ωB97M-V/SMD//B3LYP-D4 with no outer waters gives [Al(C6H4NO2)(H2O)4]²⁺ in aqueous solution (octahedral, singlet, ligand bound by 1 carboxyl O and 1 ring N; ligand, in any protonation state: picolinate) an intrinsic atomic orbital partial charge on aluminum of 1.52 e, an intrinsic atomic orbital charge on the picolinate ligand of -0.43 e, an average net charge per water ligand from IAO population analysis of 0.23 e and a max q_IAO(H) of 0.460 e.
ωB97M-V/SMD//B3LYP-D4 with no outer waters gives [Al(OH)4]⁻ in aqueous solution (tetrahedral, singlet) an intrinsic atomic orbital partial charge on aluminum of 1.50 e, a ⟨q_IAO⟩ of the OH ligands of -0.63 e and a max q_IAO(H) of 0.388 e.